Simulation summary

We ran DD-RSH-CAM on Sn-site Mg in inverse spinel zinc orthostannate (P4$_1$22) (remark: the carriers may be the host's own; a charge may not be stable) and found that its E$_{ZPL}$ (electron capture, initial charge +1) is 2.51 eV, its Franck-Condon shift d$_{FC}$ for capture of an electron by a center of charge +1 is 1.94 eV, its average phonon energy for electron capture in charge state +1 is 100 meV and its configuration-coordinate crossing-point barrier for electron capture by the +1 charge state is 0.04 eV.

When B-site vanadium in c-boron arsenide is calculated with HSE (remark: this method missed its lab check on levels), the ZPL energy for hole capture by the -1 charge state is 0.92 eV, the reorganization energy for hole capture by the q = -1 defect is 0.10 eV, the ⟨ħω⟩ (h⁺ capture, initial q = -1) is 49 meV, the HR factor S, lower limit (h⁺ capture, charge state -1) is 2.0, the classical nonradiative hole-trapping barrier (defect charge -1 before capture) is 1.69 eV and the photoluminescence peak energy for radiative recombination of a valence-band hole with the defect in charge state -1 is 0.82 eV.

We ran r²SCAN with HSE06 band edges on Mg-site Pt in ordered Mg$_{0.5}$Zn$_{0.5}$O (Pmc2$_1$) (an ordered alloy) and found that its ZPL energy for hole capture by the 0 charge state is 2.14 eV, its reorganization energy for hole capture by the q = 0 defect is 0.95 eV, its ⟨ħω⟩ (h⁺ capture, initial q = 0) is 42 meV, its classical nonradiative hole-trapping barrier (defect charge 0 before capture) is 0.37 eV and its full width at half maximum of the emission band at room temperature for hole capture at charge 0 is 0.57 eV.

We ran HSE on Pb-site Nb in rock-salt lead selenide (Fm$\bar{3}$m) (remark: a charge may not be stable; this method missed its lab check on levels) and found that its E$_{ZPL}$ (electron capture, initial charge +3) is 0.38 eV, its Franck-Condon shift d$_{FC}$ for capture of an electron by a center of charge +3 is 0.25 eV, its average phonon energy for electron capture in charge state +3 is 19 meV, its lower bound on the electron–phonon coupling strength (Huang–Rhys S) for electron capture at defect charge +3 is 12.7 and its configuration-coordinate crossing-point barrier for electron capture by the +3 charge state is 0.02 eV.

We ran r²SCAN with HSE06 band edges on Ir on Al's site in Al8SbAs7 (F-43m) (an ordered alloy, on the 16e site with 3 As + 1 Sb neighbours at a mean 2.49 Å) and found that its E$_{ZPL}$ (electron capture, initial charge +1) is 0.88 eV, its Franck-Condon shift d$_{FC}$ for capture of an electron by a center of charge +1 is 0.21 eV, its average phonon energy for electron capture in charge state +1 is 26 meV, its lower bound on the electron–phonon coupling strength (Huang–Rhys S) for electron capture at defect charge +1 is 8.2, its configuration-coordinate crossing-point barrier for electron capture by the +1 charge state is 0.52 eV and its free-to-bound emission linewidth at room temperature (electron capture in charge state +1) is 0.26 eV.

When Ti at an interstitial site in ordered In$_{0.25}$Al$_{0.75}$As (P$\bar{4}$3m) (an ordered alloy) is calculated with DD-RSH-CAM (remark: a lower state may be missing; a less sure level; this method missed its lab check on levels), the E$_{ZPL}$ (electron capture, initial charge +2) is 1.27 eV, the Franck-Condon shift d$_{FC}$ for capture of an electron by a center of charge +2 is 0.16 eV, the average phonon energy for electron capture in charge state +2 is 32 meV, the lower bound on the electron–phonon coupling strength (Huang–Rhys S) for electron capture at defect charge +2 is 5.2, the configuration-coordinate crossing-point barrier for electron capture by the +2 charge state is 1.84 eV and the emission peak energy for radiative electron capture in charge state +2 is 1.10 eV.

When C-site Zr in silicon carbodiimide nitride (Aea2) is calculated with DD-RSH-CAM, the E$_{ZPL}$ (electron capture, initial charge +1) is 4.85 eV, the Franck-Condon shift d$_{FC}$ for capture of an electron by a center of charge +1 is 0.96 eV, the average phonon energy for electron capture in charge state +1 is 91 meV, the lower bound on the electron–phonon coupling strength (Huang–Rhys S) for electron capture at defect charge +1 is 10.5, the configuration-coordinate crossing-point barrier for electron capture by the +1 charge state is 3.97 eV and the emission peak energy for radiative electron capture in charge state +1 is 3.89 eV.

We ran r²SCAN+rVV10 with HSE06 band edges on Mg-site As in ordered Mg$_{0.5}$Zn$_{0.5}$Se (P$\bar{4}$m2) (an ordered alloy) and found that its ZPL energy for hole capture by the 0 charge state is 1.95 eV, its reorganization energy for hole capture by the q = 0 defect is 0.96 eV, its ⟨ħω⟩ (h⁺ capture, initial q = 0) is 14 meV, its HR factor S, lower limit (h⁺ capture, charge state 0) is 68.7, its classical nonradiative hole-trapping barrier (defect charge 0 before capture) is 0.26 eV and its full width at half maximum of the emission band at room temperature for hole capture at charge 0 is 0.53 eV.

We ran DD-RSH-CAM on Al-site Ce in Al$_7$BN$_8$ (Cm) (an ordered alloy, on the 4b site with 4 N neighbours at a mean 1.90 Å) (remark: not checked against measurements) and found that its ZPL energy for hole capture by the 0 charge state is 3.27 eV, its reorganization energy for hole capture by the q = 0 defect is 1.26 eV, its ⟨ħω⟩ (h⁺ capture, initial q = 0) is 72 meV, its classical nonradiative hole-trapping barrier (defect charge 0 before capture) is 0.80 eV, its photoluminescence peak energy for radiative recombination of a valence-band hole with the defect in charge state 0 is 2.01 eV and its full width at half maximum of the emission band at room temperature for hole capture at charge 0 is 0.76 eV.

When Zr-site Sc in ordered Hf$_{0.5}$Zr$_{0.5}$O$_2$ (P$\bar{1}$) (an ordered alloy) is calculated with r²SCAN with HSE06 band edges + a polaron self-interaction correction (remark: a charge may not be stable; this method missed its lab check on levels), the E$_{ZPL}$ (electron capture, initial charge 0) is 4.54 eV, the Franck-Condon shift d$_{FC}$ for capture of an electron by a center of charge 0 is 1.07 eV, the average phonon energy for electron capture in charge state 0 is 51 meV, the lower bound on the electron–phonon coupling strength (Huang–Rhys S) for electron capture at defect charge 0 is 20.9, the configuration-coordinate crossing-point barrier for electron capture by the 0 charge state is 2.83 eV and the free-to-bound emission linewidth at room temperature (electron capture in charge state 0) is 0.63 eV.

When interstitial Fe in MgZn3Se4 (P-43m) (an ordered alloy) is calculated with r²SCAN with HSE06 band edges (remark: a lower state may be missing), the E$_{ZPL}$ (electron capture, initial charge +2) is 1.57 eV, the Franck-Condon shift d$_{FC}$ for capture of an electron by a center of charge +2 is 0.42 eV and the free-to-bound emission linewidth at room temperature (electron capture in charge state +2) is 0.35 eV.

When Mn at an interstitial site in ordered Mg$_{0.125}$Zn$_{0.875}$Se (F$\bar{4}$3m) (an ordered alloy) is calculated with r²SCAN with HSE06 band edges (remark: a lower state may be missing), the ZPL energy for hole capture by the +1 charge state is 1.82 eV, the reorganization energy for hole capture by the q = +1 defect is 0.85 eV, the ⟨ħω⟩ (h⁺ capture, initial q = +1) is 20 meV, the HR factor S, lower limit (h⁺ capture, charge state +1) is 43.5, the classical nonradiative hole-trapping barrier (defect charge +1 before capture) is 0.28 eV and the full width at half maximum of the emission band at room temperature for hole capture at charge +1 is 0.50 eV.

When S-site Sn in zinc-blende ZnS (F$\bar{4}$3m) is calculated with HSE, the E$_{ZPL}$ (electron capture, initial charge +1) is 1.71 eV, the Franck-Condon shift d$_{FC}$ for capture of an electron by a center of charge +1 is 0.54 eV, the average phonon energy for electron capture in charge state +1 is 25 meV, the lower bound on the electron–phonon coupling strength (Huang–Rhys S) for electron capture at defect charge +1 is 21.6, the configuration-coordinate crossing-point barrier for electron capture by the +1 charge state is 0.63 eV and the emission peak energy for radiative electron capture in charge state +1 is 1.17 eV.

When Pt at an interstitial site in FeSi-type ruthenium monosilicide (P2$_1$3) is calculated with DD-RSH-CAM (remark: an unsure finite-size correction; a lower state may be missing; a charge may not be stable; this method missed its lab check on levels), the E$_{ZPL}$ (electron capture, initial charge 0) is 0.28 eV.

We ran DD-RSH-CAM on Dy-site Li in cubic dysprosium oxide (on the 8a site with 6 O neighbours at a mean 2.28 Å) and found that its E$_{ZPL}$ (electron capture, initial charge -1) is 4.27 eV, its Franck-Condon shift d$_{FC}$ for capture of an electron by a center of charge -1 is 1.35 eV, its average phonon energy for electron capture in charge state -1 is 46 meV, its lower bound on the electron–phonon coupling strength (Huang–Rhys S) for electron capture at defect charge -1 is 29.2, its configuration-coordinate crossing-point barrier for electron capture by the -1 charge state is 1.58 eV and its emission peak energy for radiative electron capture in charge state -1 is 2.92 eV.

When Zn at an interstitial site in stibnite antimony trisulfide is calculated with r²SCAN+rVV10 with HSE06 band edges (remark: a lower state may be missing), the E$_{ZPL}$ (electron capture, initial charge +1) is 1.08 eV and the Franck-Condon shift d$_{FC}$ for capture of an electron by a center of charge +1 is 0.99 eV.

When S-site Si in ordered ZnSe$_{0.25}$S$_{0.75}$ (P$\bar{4}$3m) (an ordered alloy) is calculated with DD-RSH-CAM, the ZPL energy for hole capture by the -1 charge state is 2.22 eV, the reorganization energy for hole capture by the q = -1 defect is 0.50 eV, the ⟨ħω⟩ (h⁺ capture, initial q = -1) is 23 meV, the HR factor S, lower limit (h⁺ capture, charge state -1) is 21.3, the classical nonradiative hole-trapping barrier (defect charge -1 before capture) is 1.51 eV and the photoluminescence peak energy for radiative recombination of a valence-band hole with the defect in charge state -1 is 1.73 eV.

When Al-site Ca in ordered Ga$_{0.25}$Al$_{0.75}$P (P$\bar{4}$3m) (an ordered alloy) is calculated with HSE (remark: not converged with the cell's size; not checked against measurements), the E$_{ZPL}$ (electron capture, initial charge 0) is 1.88 eV, the Franck-Condon shift d$_{FC}$ for capture of an electron by a center of charge 0 is 0.29 eV, the average phonon energy for electron capture in charge state 0 is 34 meV, the lower bound on the electron–phonon coupling strength (Huang–Rhys S) for electron capture at defect charge 0 is 8.5, the configuration-coordinate crossing-point barrier for electron capture by the 0 charge state is 2.18 eV and the emission peak energy for radiative electron capture in charge state 0 is 1.59 eV.

We ran r²SCAN with HSE06 band edges + a polaron self-interaction correction on Ca on Sc's site in ScAl7N8 (Cm) (an ordered alloy) (remark: this method missed its lab check on levels) and found that its E$_{ZPL}$ (electron capture, initial charge 0) is 3.64 eV, its Franck-Condon shift d$_{FC}$ for capture of an electron by a center of charge 0 is 0.72 eV, its average phonon energy for electron capture in charge state 0 is 73 meV, its lower bound on the electron–phonon coupling strength (Huang–Rhys S) for electron capture at defect charge 0 is 9.9, its configuration-coordinate crossing-point barrier for electron capture by the 0 charge state is 2.94 eV and its free-to-bound emission linewidth at room temperature (electron capture in charge state 0) is 0.58 eV.